Computed values

B3LYP-D4/C-PCM with no outer waters run on neutral complex [MoO(NO3)(OH)2(H2O)2] in water, distorted octahedral, doublet, ligand bound by 1 O; ligand, in any protonation state: nitrate finished: Mo–O(ligand) bond length = 2.145 angstrom, molybdenum–oxo bond distance = 1.681 angstrom, shortest Mo–O(hydroxide) distance = 1.915 angstrom, largest Mo–O(hydroxido) bond distance = 1.920 angstrom, shortest Mo–O(water) distance = 2.206 angstrom, longest Mo–O(aqua) distance = 2.356 angstrom